Br2ILa [P21/m] was studied in r2SCAN+rVV10, where its ρ equals 5.31 g/cm^3, its decomposition energy (negative if stable) equals 1 meV per atom and its cohesion energy equals 4.29 eV per atom.

Within DFT-r2SCAN, Mo3O9·H2O [Cm] is found to have a ρ of 4.05 g/cm^3, a decomposition energy (negative if stable) of 22 meV per atom and a cohesion energy of 5.17 eV per atom.

the lithium vanadium molybdenum oxide LiVMo3O12 [P1] was studied in r2SCAN+rVV10, where its ρ equals 4.49 g/cm^3, its decomposition energy (negative if stable) equals 33 meV per atom and its cohesion energy equals 5.65 eV per atom.

the sodium gold sulfide NaAuS2 [C2/m] was studied in DFT-r2SCAN, where its ρ equals 5.17 g/cm^3, its decomposition energy (negative if stable) equals 24 meV per atom and its cohesion energy equals 3.20 eV per atom.

Within DFT-r2SCAN, the zinc hafnium titanium nitride Zn2HfTiN4 [I-4] is found to have a ρ of 6.77 g/cm^3, a decomposition energy (negative if stable) of 49 meV per atom and a cohesion energy of 5.21 eV per atom.

Within r2SCAN+rVV10, Ge2S3 [P-31m] is found to have a ρ of 3.29 g/cm^3, a decomposition energy (negative if stable) of 13 meV per atom and a cohesion energy of 3.82 eV per atom.

Within r2SCAN+rVV10, the rubidium beryllium phosphide Rb4BeP2 [R-3m] is found to have a ρ of 2.77 g/cm^3, a decomposition energy (negative if stable) of -62 meV per atom and a cohesion energy of 2.53 eV per atom.

Within DFT-r2SCAN, CsLiWO4 [P213] (no spin) is found to have a ρ of 4.38 g/cm^3 and a cohesion energy of 5.51 eV per atom.

Al4KNa3O16Si4 [I-4] was studied in DFT-r2SCAN, where its ρ equals 2.50 g/cm^3, its decomposition energy (negative if stable) equals 27 meV per atom and its cohesion energy equals 5.92 eV per atom. When Al4KNa3O16Si4 (nepheline, P63) is measured, the density is 2.61 g/cm³.

Within DFT-r2SCAN, B2C2Li [P-3m1] is found to have a ρ of 2.06 g/cm^3, a decomposition energy (negative if stable) of 261 meV per atom, a cohesion energy of 5.88 eV per atom and a DOS(E_F) of 0.24 per eV per atom.

Mg2InB2 [P63/mmc] was studied in DFT-r2SCAN, where its ρ equals 4.25 g/cm^3, its decomposition energy (negative if stable) equals 29 meV per atom, its cohesion energy equals 3.78 eV per atom and its DOS(E_F) equals 0.20 per eV per atom.

Within DFT-r2SCAN, Ga2O5Si [Cmc21] is found to have a ρ of 3.87 g/cm^3, a decomposition energy (negative if stable) of 91 meV per atom and a cohesion energy of 5.42 eV per atom.

the potassium sodium silver bromide KNa2AgBr4 [I-4m2] was studied in r2SCAN+rVV10, where its ρ equals 3.88 g/cm^3 and its cohesion energy equals 3.00 eV per atom.

LuO4P [R-3c] (NSP calculation) was studied in DFT-r2SCAN, where its ρ equals 5.27 g/cm^3 and its cohesion energy equals 6.32 eV per atom. When LuO4P (I41/amd) is measured, the density is 6.5 g/cm³ (single crystal, Ce-activated).

the lithium nickel nitride LiNiN [P-6m2] was studied in DFT-PBE, where its ρ equals 3.38 g/cm^3, its decomposition energy (negative if stable) equals 212 meV per atom, its cohesion energy equals 3.94 eV per atom and its DOS(E_F) equals 0.50 per eV per atom.

Within DFT-r2SCAN, ScZr3Ni2 [Cmmm] is found to have a ρ of 6.54 g/cm^3, a cohesion energy of 5.34 eV per atom and a DOS(E_F) of 1.072 per eV per atom.

O5SeTi [P21/c] was studied in DFT-r2SCAN, where its ρ equals 3.70 g/cm^3, its decomposition energy (negative if stable) equals 40 meV per atom and its cohesion energy equals 4.79 eV per atom.

Within DFT-r2SCAN, the lithium yttrium fluoride Li3YF6 [R3] is found to have a ρ of 3.45 g/cm^3, a decomposition energy (negative if stable) of 92 meV per atom and a cohesion energy of 5.02 eV per atom.

Within DFT-r2SCAN, CoSbTe [Pmn21] is found to have a ρ of 8.16 g/cm^3, a decomposition energy (negative if stable) of -21 meV per atom, a cohesion energy of 3.36 eV per atom and a DOS(E_F) of 0.22 per eV per atom. In the lab, CoSbTe (marcasite type, Pnnm) shows a density of 8.11 g/cm³ (298 K, X-ray density).

Within DFT-r2SCAN, rutile-type O2Zr is found to have a ρ of 5.30 g/cm^3 and a cohesion energy of 7.47 eV per atom. As measured, O2Zr (monoclinic, P21/c) has a cohesive energy of 7.562 eV per atom (0 K). As measured, O2Zr (phase not stated) has a density of 5.68 g/cm³ (powder, 298 K).

O4PTl3 [P-3] was studied in r2SCAN+rVV10, where its ρ equals 7.82 g/cm^3, its decomposition energy (negative if stable) equals -180 meV per atom and its cohesion energy equals 4.44 eV per atom.

Within DFT-r2SCAN, NbZn2Ga intermetallic [P4/mmm] is found to have a ρ of 8.14 g/cm^3, a decomposition energy (negative if stable) of -61 meV per atom, a cohesion energy of 3.37 eV per atom and a DOS(E_F) of 0.20 per eV per atom.

the lithium beryllium antimonide LiBeSb [F-43m] was studied in DFT-r2SCAN, where its ρ equals 4.50 g/cm^3, its decomposition energy (negative if stable) equals -9 meV per atom and its cohesion energy equals 2.98 eV per atom.

ZrOs2 intermetallic [I4/mmm] was studied in DFT-r2SCAN, where its ρ equals 15.80 g/cm^3, its cohesion energy equals 7.15 eV per atom and its DOS(E_F) equals 0.906 per eV per atom.

Within r2SCAN+rVV10, MgAl3Te4I [P3m1] is found to have a ρ of 4.33 g/cm^3, a decomposition energy (negative if stable) of 17 meV per atom and a cohesion energy of 3.38 eV per atom.

Within DFT-r2SCAN, the yttrium palladium copper antimonide Y3Pd4Cu4Sb4 [P-43m] is found to have a ρ of 8.25 g/cm^3, a decomposition energy (negative if stable) of 121 meV per atom, a cohesion energy of 4.32 eV per atom and a DOS(E_F) of 0.26 per eV per atom.

I2Pb2Te [P-3m1] was studied in vdW-DF3-opt2, where its ρ equals 6.76 g/cm^3 and its decomposition energy (negative if stable) equals 10 meV per atom.

Within DFT-r2SCAN, the platinum beryllium silicide PtBeSi [C2221] is found to have a ρ of 9.60 g/cm^3, a decomposition energy (negative if stable) of 15 meV per atom and a DOS(E_F) of 0.36 per eV per atom.

Within DFT-PBEsol, the nickel beryllium silicide Ni2BeSi2 [P-3m1] is found to have a ρ of 5.43 g/cm^3 and a DOS(E_F) of 0.22 per eV per atom.

Within DFT-r2SCAN, ReGa2Al intermetallic [P42/mnm] is found to have a ρ of 7.97 g/cm^3, a cohesion energy of 4.28 eV per atom and a DOS(E_F) of 0.56 per eV per atom.

Within r2SCAN+D4, 1T-SiTe2 is found to have a ρ of 5.58 g/cm^3, a decomposition energy (negative if stable) of 131 meV per atom and a DOS(E_F) of 0.49 per eV per atom. In the lab, SiTe2 (CdI2 type, P-3m1) shows a density of 4.39 g/cm³ (pycnometry).

Within DFT (LDA), the barium calcium zirconium oxide BaCaZr2O6 [R3] is found to have a ρ of 5.60 g/cm^3.